DFT results

Task: estimate the the study of a defect in HSE06 (on r²SCAN's structures) result for a F atom occupying an O lattice site in Sr<sub>2</sub>Ti<sub>3</sub>Nb<sub>4</sub>O<sub>18</sub> [P2<sub>1</sub>/c].
Answer: HSE06 depth of the defect's deepest level from the nearer band edge 0.56 eV and HSE06 dopant donor ionization energy E<sub>C</sub> − E<sub>D</sub> 0.56 eV

Q: What does DFT (r2SCAN) give for PrPd3S4 [#223] (remark: 4f levels left out)?
A: The calculated electronic band gap is 0.00 eV.

Q: What does r²SCAN+rVV10, against HSE06's band edges give for interstitial Zn in SnGe3Te4 [R3m]?
A: The defect donor level below the conduction band edge is 0.20 eV and the ionisation energy of the defect's deepest level with respect to the closer band edge is 0.03 eV.

Q: What does r²SCAN+rVV10 give for ZnBe<sub>3</sub>Se<sub>4</sub> [P-43m]?
A: The V/N is 18.4 Å³/atom.

Task: estimate the r²SCAN+rVV10 result for MnRh<sub>7</sub>Se<sub>36</sub>Cl<sub>24</sub> [P1] (remark: the magnetic order is undecided).
Answer: maximum magnetic moment on an individual atom 3.60 μB, spontaneous magnetization 0.03 T and energy by which FM order is favored over the best competing order 0.0 meV per magnetic atom

Task: estimate the derived from HSE06, and from the study of doping limits (r²SCAN+rVV10, against HSE06's band edges) result for Na<sub>2</sub>CuP [Cmcm].
Answer: energy span from the hole-doping limit to the electron-doping limit 2.87 eV

Task: estimate the DFT (r2SCAN) result for V6FeGa [Pm-3].
Answer: crystallographic density D<sub>x</sub> 6.90 g cm⁻³, energy relative to the most stable decomposition products 20 meV/atom, cohesive energy of the solid 4.60 eV per atom and electronic density of states at the Fermi level N(E<sub>F</sub>) 0.66 per eV per atom

Task: estimate the DFT (r2SCAN) result for ThFeIr<sub>2</sub> [P4/mmm].
Answer: magnetization M 0.00 Bohr magnetons per atom

Task: estimate the hybrid DFT (HSE06) result for matlockite-type BaClF [P4/nmm].
Answer: calculated electronic band gap 6.83 eV

Task: estimate the DFT (r2SCAN) result for BaPt<sub>2</sub>Zn<sub>9</sub>(110) [I4<sub>1</sub>/amd].
Answer: surface energy per unit area 0.95 J m-2

Q: What does DFT (r2SCAN) give for mu-Ta<sub>6</sub>Fe<sub>7</sub>(01-12)?
A: The surface energy per unit area is 2.98 J m-2.

Q: What does DFT (r2SCAN) give for Pd<sub>3</sub>Ga<sub>7</sub> [Im-3m]?
A: The crystallographic density D<sub>x</sub> is 7.92 g cm⁻³, the energy relative to the most stable decomposition products is -14 meV/atom, the cohesive energy of the solid is 3.64 eV per atom and the electronic density of states at the Fermi level N(E<sub>F</sub>) is 0.20 per eV per atom.

Task: estimate the r²SCAN+U result for Mg<sub>2</sub>VO<sub>4</sub> [I4/mmm].
Answer: E<sub>f</sub> -2.46 eV per atom

Task: estimate the hybrid DFT (HSE06) result for Cu<sub>2</sub>HgGeTeS<sub>3</sub> [Cm].
Answer: calculated electronic band gap 0.88 eV

Task: estimate the DFT (r2SCAN) result for NaZnP [P6<sub>3</sub>/mmc].
Answer: crystallographic density D<sub>x</sub> 3.32 g cm⁻³, energy relative to the most stable decomposition products -104 meV/atom and cohesive energy of the solid 2.53 eV per atom

Task: estimate the the study of adsorption in HSE06 (starting from r²SCAN's structures) result for the (100) surface of Pd5S2 [C2/c].
Answer: E<sub>ad</sub> of H using HSE06 -0.31 eV, E<sub>ad</sub> of S using HSE06 -0.275 eV and E<sub>ads</sub>(H) − E<sub>ads</sub>(S) (HSE06) -0.03 eV

Q: What does band alignment in G0W0 (on r²SCAN's bands) give for Ag<sub>2</sub>CdSiTeS<sub>3</sub>(111) [Cm] (remark: a learned potential puts a cut that couldn't be used 0.06 J/m² lower)?
A: The G₀W₀ ionization energy (IE) of the lowest-energy facet is 6.24 eV and the depth of the G0W0 quasiparticle conduction band edge below the vacuum level is 4.56 eV.

Task: estimate the hybrid DFT (HSE06) result for Ra<sub>3</sub>SnO<sub>4</sub> [Pmn2<sub>1</sub>].
Answer: calculated minimum vertical gap between the valence and conduction bands 3.59 eV

Q: What does DFT (r2SCAN) give for the (110) surface of Ta5Sb4 [I4/m] (remark: on (110), next to Ta)?
A: The r²SCAN barrier height ΔE‡ for dissociating adsorbed H<sub>2</sub> is 0.40 eV, the E<sub>ads</sub>(dissociated H<sub>2</sub>, adjacent fragments, r2SCAN) is -0.03 eV and the E<sub>TS</sub> for H<sub>2</sub> dissociation in r2SCAN is -0.02 eV.

Q: What does hybrid DFT (HSE06) give for Rb2ZnSnSe4 [I-4]?
A: The calculated electronic band gap is 2.30 eV.

Q: What does DD-r²SCANH with spin-orbit coupling give for Ag2Al2Te3Se [C2]?
A: The energy by which the lowest direct gap exceeds the band gap with the DD-r2SCANH functional is 0.00 eV.

Q: What does DFT (r2SCAN) give for Cs2HgO2 [I4/mmm]?
A: The magnetization M is 0.00 Bohr magnetons per atom.

Q: What does DFT (r2SCAN) give for FeCo6Al5 [Cmmm]?
A: The calculated electronic band gap is 0.00 eV.

Task: estimate the DD-r²SCANH with spin-orbit coupling result for pyroxene-type BiGaO<sub>3</sub>.
Answer: calculated electronic band gap 3.61 eV